Within HSE06 hybrid DFT, KTaP₂O₆(P₂O₇) in P2₁2₁2₁ is found to have a theoretical band gap of 5.5 eV. Within r2SCAN meta-GGA, germanium(IV) sulfide in Pbam is found to have a net moment of 0.0 μB per atom. Within the Bethe-Salpeter equation (on r2SCAN's bands), K₅P₃S₈ in P1 is found to have a binding energy of the lowest singlet exciton by the Bethe-Salpeter equation of 1.064 eV, a height of the first bright exciton above the lowest singlet of 181 meV, a total oscillator strength of the first bright exciton of 0.18 per nm³, a best-polarised oscillator strength of the first bright exciton of 0.5 per nm³ and a height of the lowest singlet exciton above the lowest triplet of 279.9 meV. galena (PbS) in Fm-3m was studied in r2SCAN meta-GGA, where its density equals 7.45 g/cm³, its energy above competing phases equals -367 meV/atom and its cohesive energy equals 3.55 eV/atom. When it is measured, the density is 7.58 g/cm³ (galena, specific gravity) and the cohesive energy is 570 kJ/mol (heats of formation). Within r2SCAN meta-GGA, NaScS2 in P63/mmc is found to have a volume of 20 Å³ per atom. Within isotropic Eliashberg theory in PBEsol, NiAs-type PtSb in P63/mmc is found to have a superconducting temperature by isotropic Eliashberg theory of 1.3 K. In the lab, it shows a superconducting temperature of 2.1 K (B8_1). Within r2SCAN meta-GGA, Li2BeSi in F-43m is found to have a theoretical least direct gap of 1.16 eV. Within r2SCAN meta-GGA, HgSb₂S₄ in C2/m is found to have an electronic permittivity of 8.38, a lowest optical vibration at Γ of 12 cm⁻¹, a highest vibration at Γ, with the longitudinal shift of 373 cm⁻¹ and a total width of the hyperbolic ranges of 253 cm⁻¹. Within r2SCAN meta-GGA, LaAgSe₂ in P4̄2₁m is found to have a volume of 28 Å³ per atom. CsNa₂PS₄ in Pmn2₁ was studied in r2SCAN+rVV10, where its largest coupling of a longitudinal thickness vibration equals 3.4 %, its largest longitudinal piezoelectric stress coefficient equals 0.28 C/m², its largest transverse coefficient e31,f of a clamped film equals 0.80 C/m², its largest harvesting figure e31,f²/ε equals 6.2 GPa and its least principal strain coefficient in a field along the polar axis equals -6.1 pC/N. Within r2SCAN meta-GGA, LaFePO in P4/nmm is found to have a net moment of 0.0 μB per atom. Within r2SCAN meta-GGA, MgTeO4 in P21/c is found to have a density of 5.36 g/cm³, an energy above competing phases of -62 meV/atom and a cohesive energy of 4.33 eV/atom. Within r2SCAN meta-GGA, CaRu₂Si₂ in I4/mmm is found to have a volume of 17 Å³ per atom. NaMn2AuAs2 in I4mm was studied in r2SCAN+rVV10, where its largest atomic moment equals 3.84 μB, its magnetisation equals 0.00 T and its lead of parallel spins over the best other order equals -469 meV per magnetic atom. Er₂BiIn₃O₉ in P6₃cm (temperature: 300) was studied in Boltzmann equation in PET-OMat, on a structure that the potential relaxed and DFT didn't, where its share of the lattice thermal conductivity that is tunnelling between modes at 300 K by the Boltzmann equation in a learned potential equals 8 %, its share of the heat-carrying phonons' scattering that is by four-phonon collisions at 300 K by the Boltzmann equation in a learned potential equals 8 % and its free path beyond which half of the heat is carried at 300 K by the Boltzmann equation in a learned potential equals 58.0 nm. Within GGA-PBEsol, MgTiPt2 in Fm-3m is found to have an energy of formation of -0.8 eV per atom. Ir₂BeB₂ in I4/mmm was studied in r2SCAN meta-GGA, where its energy of formation equals -0.5 eV per atom. Within PBEsol, from the optical spectrum, Pd₂GaAl in Fm3̄m (wavelength: 633, thickness: 10) is found to have a plasma energy of the free electrons of 7.89 eV. Within r2SCAN+rVV10, from the Fermi surface, La₂Os₂I in P6₃/mmc is found to have a mean plasma frequency of 2.08 eV. Within r2SCAN+rVV10, RbTl₂BO₃ in P2₁3 is found to have a theoretical band gap of 2.2 eV. BaPb₂S₃ in Immm was studied in r2SCAN+rVV10, where its energy of formation equals -1.3 eV per atom. Within r2SCAN+rVV10, Li₂AuI₃ in P4̄2m is found to have a volume of 33 Å³ per atom. potassium stannate in Pnma was studied in r2SCAN meta-GGA, where its theoretical band gap equals 2.9 eV. YScAu2Ge2 in P3m1 was studied in r2SCAN meta-GGA, where its net moment equals 0.0 μB per atom.